{"formula": "CdHg2SeTe2", "sg": "I-4m2", "case": "Sb substituting for Te, 1 in 10", "xc": "r2SCAN+D4", "remark": "doubtful", "total spin magnetic moment of the cell [μ_B]": 0.250, "largest on-site spin moment [μ_B]": 0.037}
{"formula": "CaMgF4", "case": "(001) film, about 8 Å thick (on the ordered crystal's own axes), with Br for the outermost F", "xc": "r²SCAN", "theoretical smallest direct gap [eV]": 5.188}
{"formula": "AlInMg", "sg": "I4mm, No. 107", "case": "neutral aluminum on the magnesium site, 27-atom simulation cell", "xc": "HSE", "density of states within about 0.4 eV of the Fermi energy [states/eV per atom]": 0.406}
{"formula": "IrLi2Si3", "sg": "P63/mmc, No. 194", "xc": "DFT-LDA", "density of states within about 0.4 eV of the Fermi energy [states/eV per atom]": 0.282}
{"formula": "HfPt4S4Se6", "sg": "Cm, No. 8", "case": "two-dimensional crystal, 1 monolayer", "xc": "HISS+SOC", "theoretical band gap [eV]": 1.61}
{"formula": "Cd2Te7Zn5", "sg": "R3m, No. 160", "case": "mercury atom occupying a cadmium lattice site (site 1 of 2), 1 out of 6", "xc": "r²SCAN", "theoretical largest gap near EF [eV]": 1.243, "theoretical E_LUMO − E_HOMO [eV]": 1.243}
{"formula": "D022 Al3V", "sg": "I4/mmm, No. 139", "case": "manganese atom occupying an aluminum lattice site (site 1 of 2), 16.7% Mn doping", "xc": "HSE", "remark": "doubtful: the average over energy may be far from the value at the Fermi level itself, and can even change the other way", "density of states within about 0.4 eV of the Fermi energy [states/eV per atom]": 0.220}
{"formula": "Ta5Te2", "case": "two-dimensional crystal", "xc": "r²SCAN", "lattice parameter a [Å]": 3.458, "z_max − z_min of the atomic positions [Å]": 9.203}
{"formula": "CaMo2O8Pb", "sg": "I-4, No. 82", "xc": "PET-OMat-S (machine-learned potential)", "K0 [GPa]": 69}
{"formula": "O6OsSr2Ti", "sg": "Fm-3m, No. 225", "case": "fluorine atom occupying an oxygen lattice site, 1 out of 18", "xc": "r²SCAN", "substitution energy E_sub [eV]": -0.42}
{"formula": "Fe2Pd6V", "sg": "Fmmm, No. 69", "xc": "PBEsol+DMFT", "theoretical band gap [eV]": 0.00}
{"formula": "Bi2Sr3(11-20)", "sg": "P-3m1, No. 164", "case": "slab thickness = 14.1 Å", "xc": "HSEsol", "E_vac − E_CBM [eV]": 2.98}
{"formula": "La9Co2Sn3", "sg": "P-3m1", "case": "neutral Co vacancy, 28-atom cell", "xc": "r²SCAN", "density of states within about 0.4 eV of the Fermi energy [states/eV per atom]": 0.923}
{"formula": "AlZn7", "sg": "I4/mmm, No. 139", "xc": "HSE", "remark": "doubtful: it includes the strain energy of another functional's geometry", "heat of formation [eV/atom]": 0.05}
{"formula": "AlBa3O5", "sg": "I4/mcm, No. 140", "case": "rubidium atom occupying a barium lattice site (10-fold site), 1 out of 24", "xc": "HSE", "density of states within about 0.4 eV of the Fermi energy [states/eV per atom]": 0.607}
{"formula": "GaRhSr2(11-20)", "sg": "R3m, No. 160", "case": "slab thickness = 6.4 Å", "xc": "r²SCAN", "specific surface energy [J/m2]": 0.73}
{"formula": "CoGeMn(010)", "sg": "Pnma, No. 62", "case": "slab thickness = 3.7 Å", "xc": "HSEsol", "density of states within about 0.2 eV of the Fermi energy [states/eV per atom]": 0.245, "spin polarization near EF [%]": 39.51, "largest on-site spin moment [μ_B]": 4.103}
{"formula": "ScNbPt2Sn2", "sg": "Pmn21", "case": "(100) surface, 4.4 Å film", "xc": "HSEsol", "E_vac − E_CBM [eV]": 4.04}
{"formula": "CaCl2-type O2Pt", "xc": "BLYP", "remark": "doubtful: it includes the strain energy of another functional's geometry", "heat of formation [eV/atom]": -0.56, "observed": "O2Pt (phase not stated): formation enthalpy -134 kJ/mol, or -0.464 eV/atom (298 K)"}
{"formula": "SrCa2Zn2", "sg": "Cmmm", "case": "(100) surface, 6.6 Å film", "xc": "r²SCAN", "remark": "doubtful", "density of states within about 0.2 eV of the Fermi energy [states/eV per atom]": 0.840}
{"formula": "Cs2TlSb", "sg": "Imm2", "case": "(100) surface, 9.2 Å film", "xc": "HSE", "theoretical smallest direct gap [eV]": 1.188}
{"formula": "MnPt2Ta", "sg": "I4/mmm, No. 139", "xc": "GGA-PBEsol", "density of states within about 0.2 eV of the Fermi energy [states/eV per atom]": 0.570, "avg. Fermi velocity vF [10⁵ m/s]": 4.803, "spin polarization near EF [%]": -20.26, "polycrystalline shear modulus in the Voigt-Reuss-Hill approximation [GPa]": 124.9, "Young's modulus E in the Hill approximation [GPa]": 321.3, "C11 [GPa]": 336.1}
{"formula": "β-Be3N2(10-10)", "case": "slab thickness = 9.8 Å", "xc": "N12-SX", "E_vac − E_CBM [eV]": 1.56}
{"formula": "CSi2(110)", "sg": "I41/amd, No. 141", "case": "slab thickness = 6.9 Å", "xc": "DFT-LDA", "work function φ [eV]": 5.02}
{"formula": "Ca2SnSe4", "sg": "Pbam", "case": "(010) surface, 11.7 Å film", "xc": "r²SCAN", "specific surface energy [J/m2]": 0.62}
{"formula": "GaIn2N3(10-10)", "sg": "P-3m1, No. 164", "case": "slab thickness = 5.5 Å", "xc": "r²SCAN", "mean nearest-neighbour distance [Å]": 2.090, "vertical distance between the film's topmost and bottommost nuclei [Å]": 4.460, "separation of the closest pair of atoms [Å]": 1.961}
{"formula": "CaNiSrZn", "sg": "R3m, No. 160", "xc": "r²SCAN", "density of states within about 0.2 eV of the Fermi energy [states/eV per atom]": 0.612}
{"formula": "Ti2Co4Al3", "sg": "P-3m1", "case": "Si substituting for Al (14-fold site), 1 in 12", "xc": "GGA-PBEsol", "density of states within about 0.4 eV of the Fermi energy [states/eV per atom]": 0.710, "total spin magnetic moment of the cell [μ_B]": 4.926, "largest on-site spin moment [μ_B]": 0.719}
{"formula": "CaIMgSb", "sg": "R-3m, No. 166", "case": "two-dimensional crystal, 1 monolayer", "xc": "r2SCAN+D3(BJ)", "heat of formation [eV/atom]": -1.32}
{"formula": "Y3Ge2", "sg": "P4/mbm", "case": "(100) surface, 11.3 Å film", "xc": "GAM", "work function φ [eV]": 3.09}
{"formula": "LiN2U", "sg": "I41/amd, No. 141", "case": "oxygen atom occupying a nitrogen lattice site, 1 out of 16", "xc": "HSE", "total spin magnetic moment of the cell [μ_B]": 9, "largest on-site spin moment [μ_B]": 1.025}
{"formula": "AlTa2W(110)", "sg": "P4/mmm, No. 123", "case": "slab thickness = 4.7 Å", "xc": "HSE", "remark": "doubtful", "work function φ [eV]": 4.98}